First-principles data

aluminium nitride, Va_{N}-Si_{Al} pair, charge -1, spin 1/2, about Cs symmetry, nucleus: Si with 3 N at 1.83 to 1.87 Å, part of the defect, 2.78 Å from the atom with the most spin / HSE (remark: the isotropic part lacks core polarization) / ²⁹Si A-tensor principal component of least magnitude: 12.8 MHz / ²⁹Si A-tensor principal component of second-largest magnitude: 19.8 MHz / largest-magnitude principal value of the ²⁹Si hyperfine tensor: 24.8 MHz
luzonite Ga3AlAs4 (P-43m), Ti on Ga's site, an ordered alloy / HSE (remark: less sure for a partly filled d or f shell; this method missed its lab check) / transition level ε(0/1+) measured from the VBM: 0.35 eV / transition level ε(0/1+) measured down from the CBM: 1.32 eV / transition level ε(1−/0) measured from the VBM: 1.32 eV / transition level ε(1−/0) measured down from the CBM: 0.35 eV
the gas-phase protolysis Ru(CH3)Cp(CO)2 + CH3OH → Ru(CH3O)(CH3)(CO)2 + CpH / ωB97X-D3(BJ) / entropy of the singlet transition state relative to the separated reactants at 298 K and 1 bar: -158.3 J/(mol K) / zero-point energy correction to the activation enthalpy from separated reactants (singlet pathway): -8.6 kJ mol⁻¹
ordered Hf0.5Zr0.5O2 (Pc), Sr_{Hf}-N_{O} pair, polar orthorhombic phase, Hf and Zr in alternate (001) planes, charge +2, at a 3-fold site of O, C1 symmetry, local vibrational mode: the highest of 2 / r²SCAN (remark: its lab check passed, but had no case like this) / harm. freq.: 1141 cm⁻¹ / harmonic wavenumber after ¹⁴N → ¹⁵N isotopic substitution at the defect N atom: 1119 cm⁻¹